With GGA-PBEsol, we obtain for MgAgGaTe₃ (No. 8) (remark: doubtful: the gap is so narrow that the bands may be inverted) an electron effective mass of 0.07 m_e.
Calculations on HfZr₂O₆ (No. 8) with r²SCAN+rVV10 yield an electron effective mass of 1.16 m_e.